{"compound": "tetragonal Ti2Au3", "space_group": "#129", "method": "r²SCAN", "electrons per atom (filled shells, Ti 3d)": 2.9, "band centre from the Fermi level (filled shells, Ti 3d) [eV]": -1.82, "electrons per atom (filled shells, Au 5d)": 9.6, "band centre from the Fermi level (filled shells, Au 5d) [eV]": -5.21}
{"compound": "rhombohedral LaNi2Cu", "space_group": "#160", "method": "r²SCAN", "wavelength (dip in reflectance) [nm]": 660, "reflectance (dip in reflectance) [%]": 53}
{"compound": "orthorhombic Rh2AuZn3", "space_group": "#65", "method": "r²SCAN", "shear modulus [GPa]": 71.2, "Young's modulus [GPa]": 188, "Poisson ratio": 0.32, "density [g/cm³]": 11.9, "hydrostatic bulk modulus [GPa]": 176, "universal anisotropy index": 0.62}
{"compound": "chiolite-type Na5Cr3F14", "method": "r2SCAN+U", "electron mass (along a) [m_e]": 1.7, "electron mass (along b) [m_e]": 2.0}
{"compound": "orthorhombic ScCu2Zn10", "space_group": "#69", "method": "r²SCAN", "remark": "metallic, and in good metals electrons carry most of the heat", "bulk over shear modulus": 2.09, "longitudinal sound speed [km/s]": 4.81, "transverse sound speed [km/s]": 2.60, "mean sound speed [km/s]": 2.90, "Debye temperature [K]": 357, "minimum lattice thermal conductivity [W/(m K)]": 0.95}
{"compound": "Ca2CuZn7", "space_group": "P-4m2", "method": "r²SCAN", "electrons per atom (filled shells, Cu 3d)": 9.8, "band centre from the Fermi level (filled shells, Cu 3d) [eV]": -2.99, "electrons per atom (filled shells, Zn 3d)": 10, "band centre from the Fermi level (filled shells, Zn 3d) [eV]": -7.48}
{"compound": "triclinic C20H20N4", "space_group": "#2", "method": "r2SCAN+rVV10", "electron density of states mass [m_e]": 5.2, "effective density of conduction states at 300 K [per cm³]": 3e+20, "distance to the next conduction band [eV]": 0.07, "hole mass [m_e]": 17, "hole density of states mass [m_e]": 12, "effective density of valence states at 300 K [per cm³]": 1.1e+21}
{"compound": "tetragonal Mg2Ir5AlP2", "space_group": "#127", "method": "r²SCAN", "mean Bader basin volume (Mg) [Å³]": 5.3, "mean Bader basin volume (Ir) [Å³]": 21.0, "mean Bader basin volume (Al) [Å³]": 5.6, "mean Bader basin volume (P) [Å³]": 12.0}
{"compound": "Fr2SnBrCl5", "space_group": "I4mm", "method": "HSE06", "calculated least direct gap [eV]": 3.46, "calculated band gap with spin-orbit coupling [eV]": 3.30, "calculated least direct gap with spin-orbit coupling [eV]": 3.30}
{"compound": "orthorhombic CuInZrSe3", "space_group": "#63", "method": "r²SCAN", "volume [Å³/atom]": 23.4}
{"compound": "triclinic C20H19F", "space_group": "#2", "method": "r2SCAN+rVV10", "electron mass (at 15° from [111]) [m_e]": 1.4, "electron mass (along a) [m_e]": 1.8, "electron mass (at 14° from [01−1]) [m_e]": 17}
{"compound": "orthorhombic Sr3Pd2Au2Sn4", "space_group": "#71", "method": "r²SCAN", "formation energy [eV/atom]": -0.75}